Computed values

Compound, Space group, Case, Functional, Result
Nb5B6, Cmmm, -, SevenNet-0 (machine-learned potential), formation energy -0.80 eV/atom
Ni₂Ge, No. 194, in the Pt₂Ge lattice, LAK, density of states within about 0.2 eV of the Fermi level 0.640 states/eV per atom; spin polarisation near the Fermi level -28.83 %; largest spin moment on one atom 0.701 μB
MgCd2S3, P63mc, +1% biaxial strain in the (10-10) plane, r2SCAN, "energy relative to the unstrained cell 1.088 meV/atom; mean in-plane stress, positive in tension 0.820 GPa"
Ca₂BaF₆, No. 164, -, HSE06@PBE, calculated smallest direct gap 8.996 eV
ordered Ba₀.₅Sr₀.₅RuO₃, No. 44, -1% (001) biaxial strain, HSE06, calculated band gap 0.00 eV
B2 AuMg, No. 221, -, BLYP, density of states within about 0.2 eV of the Fermi level 0.285 states/eV per atom; mean Fermi velocity 13.71 10⁵ m/s
Mn₃Ge, No. 221, in the Ni₃Ge lattice, PBEsol, lowest optical phonon at the zone centre (negative if imaginary) 201.9 cm⁻¹
HfCoNa₂O₄, No. 12, -, PET-OMat-S (machine-learned potential), shear modulus (Hill average) 60.40 GPa; Young's modulus (Hill average) 151.0 GPa; Poisson's ratio (Hill average) 0.250; longitudinal speed of sound in a polycrystal 5.445 km/s; transverse speed of sound in a polycrystal 3.143 km/s; elastic Debye temperature 456.4 K